Computed values

Formula, System, Method, Remark, Result
amorphous In-Ga-Zn oxide (In:Ga:Zn = 1:1:2), "In atom (bonded to 6 O at 2.07 to 2.22 Å), defect-free, quenched sample 6", r²SCAN, "such values missed their lab check, which had only other elements; a learned potential made the glass", ¹¹⁵In nuclear quadrupole coupling constant (C_Q) 69 MHz; EFG asymmetry parameter η 0.41
nitrided SiO2 on the polar faces of 4H-SiC, "interstitial H (charge 0; spin moment 1 μB; 1.0 Å into the amorphous SiO2 from the interface at the C face (000-1) of 4H-SiC; nearest its centre are H at 0.0 Å, O at 1.0 Å and O at 1.7 Å) in a stack", PBEsol on HSE06 geometries, "atoms' shifts narrowly missed their lab check; one small model of the interface; the H stays a proton, with its electrons on the stack's own atoms", "defect-induced initial-state C 1s binding-energy shift for one atom 2.7 Å from the defect center (lower-valued of 2 site types at that distance) 0.06 eV; change in C 1s binding energy on introducing the defect (initial-state model, single atom, higher in value of 2 kinds of site 2.7 Å from the defect centre) 0.17 eV; initial-state Si 2p BE with the defect minus that without it, for one atom 2.9 Å from the defect center 0.05 eV; initial-state O 1s BE with the defect minus that without it, for one atom 3.0 Å from the defect center 0.05 eV; initial-state Si 2p BE with the defect minus that without it, for one atom 3.1 Å from the defect center -0.21 eV; initial-state O 1s BE with the defect minus that without it, for one atom 3.1 Å from the defect center -0.11 eV"
"atomic Cl adsorbed on TiN(111), with a full layer of NH in the places of the next N", coverage of 1.08 × 10¹⁴ cm⁻², r2SCAN+rVV10, an idealized termination, "surface deformation energy 0.28 eV; adsorbate-slab interaction energy, excluding deformation energies -3.28 eV; non-local van der Waals contribution to the adsorption energy -0.11 eV; adsorption ΔZPE 0.02 eV; maximum harmonic frequency of the adsorbate 175 cm⁻¹"
α-quartz SiO₂, "F interstitial next to Al substituting for Si (Fᵢ–Al_Si), charge +1, spin 1/2, about C1 symmetry, nucleus: O with 2 Si at 1.59 to 1.63 Å, 2.62 Å from the atom with the most spin", DD-PBE0 on HSE06 geometries, "a lower, rearranged state exists; HSE06, which gave the structure, may spread the hole too far", "isotropic ¹⁷O HFCC -0.68 MHz; oxygen-17 anisotropic hyperfine constant b, defined by A∥ = a + 2b -3.12 MHz; ¹⁷O NQCC -5.32 MHz; spin density integrated over the atom's Voronoi cell 0.014 electrons"
"H₂Se adsorbed on Si(100)-(2×1) with one OH and one H per dimer, all OH on the same side of the row", "molecular adsorbate, areal density 0.85 nm⁻²", r2SCAN+rVV10, not checked against measurements, "energy of adsorption, negative when adsorption is favorable -0.39 eV"
"Al₀.₈₃Sc₀.₁₇N (wurtzite), Lu content 8.33% of cation sites", "relaxed lattice parameters and positions (zero stress), one Al₃₆Sc₈Lu₄N₄₈ SQS, no configurational averaging", DFT-LDA, the same calculation in r2SCAN+rVV10 missed its lab check, square of the thickness-mode electromechanical coupling factor kt 18.3 %
clean Cu(111), "C atom (bonded to 4 C) of intact adsorbed tBuCOOH, coverage 1.14 × 10¹⁴ cm⁻²", r2SCAN on r2SCAN+rVV10 geometries, -, initial-state Bader charge of C (no core hole) 0.10 e
the reaction Ni(CH2CHCH2)(Cp)* → Ni(CH2CHCH2)* + (Cp)* on Ni/Si-terminated NiSi(111) precovered with 2.6 Si per nm², 1.16 nm² cell, harmonic transition-state theory on optB88-vdW//rev-vdW-DF2, "the same calculation in rev-vdW-DF2 missed its lab check on clean surfaces' barriers; DFT didn't follow the whole path; may be too fast, as any rise to the separated fragments isn't counted", log10 of the forward rate constant in s⁻¹ at 200 °C 6.5; log10 of the forward rate constant in s⁻¹ at 300 °C 7.7; log10 of the forward rate constant in s⁻¹ at 400 °C 8.6; reactive sticking coefficient at 300 °C (log10) 0.0